Simulation summary

compound  symmetry  case  theory  remark  surface energy γ [J/m²]
CoNi3Te8(11-23) slab  R-3  -  r2SCAN  -  0.4
AgCu3I4  I-42m  (110) surface  r2SCAN  -  0.1
RbKSn2  I41/acd  (112) surface  r2SCAN+rVV10  -  0.3
BiRuS(1 2 -1) slab  Pc  -  r2SCAN  may be polar  0.9
CuHfKSe3(1 0 -1) slab  P21/m  -  r2SCAN  -  0.3
RhZr24O47  P1  (102) surface  PBEsol  may be polar  1.5
Au4BaRb2(1 1 0) slab  I-42d  -  r2SCAN  perhaps lowered by a distortion  0.3
Cs2F2H4KY(1 0 0) slab  I4/mmm  -  r2SCAN  -  0.3
NaZr2N3  P-3m1  (10-12) surface  r2SCAN  -  1.2
CuHfInIr2Sn2Ta2(0 3 1) slab  Imm2  -  r2SCAN  may be polar  1.9
AlBeCuHgTe4(0 1 1) slab  P2221  -  r2SCAN+rVV10  -  0.4
B4Ca2Ir3Rh3(1 0 -1) slab  P2/m  -  r2SCAN  -  2.2
OsRaSc2(0 1 0) slab  Cmcm  -  r2SCAN  -  0.3
Cs2Cu2I6Mg(0 0 1) slab  P21/m  -  r2SCAN+rVV10  -  0.2
Ca2O7Ti4(1 0 0) slab  I4/mmm  -  r2SCAN  -  1.0
Al3Ga5GeO14(21-31) slab  R3  -  r2SCAN  -  1.5
Al6La4O18Sr2(1 1 3) slab  Pm  -  r2SCAN  may be polar  1.4
Al2CuSc(1 1 0) slab  Fm-3m  -  r2SCAN  -  0.9
C2MoZr(10-14) slab  P63/mmc  -  r2SCAN  -  2.8
Mo2NbO6(1 0 0) slab  P42/mnm  -  r2SCAN  -  1.3
As2NbNi4(1 0 1) slab  P42/mnm  spin-unpolarized  r2SCAN  -  1.5
SrZn12(1 0 0) slab  Fm-3c  -  r2SCAN  -  1.1
Ag2BeS4Sn(1 1 2) slab  I-42m  -  r2SCAN  may be polar  0.5
BiO3Sb(1 1 0) slab  P21/c  -  r2SCAN  -  0.2
Bi4Pb3Pd3(1 0 2) slab  Fmmm  -  r2SCAN+rVV10  -  0.6
Sr23SiO24  Cm  (021) surface  r2SCAN  may be polar  0.7
L10 AlMn(1 1 0) slab  -  -  r2SCAN  -  1.8
CuO6RuTi(0 1 1) slab  Pna21  -  r2SCAN  may be polar  1.0
Ag5Ga6O12(10-11) slab  P-3m1  -  r2SCAN  -  0.8
wurtzite-derived β-CuGaO2(3 2 0) slab  -  -  r2SCAN+rVV10  -  1.1
LaI2F  I4/m  (110) surface  r2SCAN+rVV10  -  0.1
As4BeGa2Ge(2 1 1) slab  I-42m  -  r2SCAN  -  0.9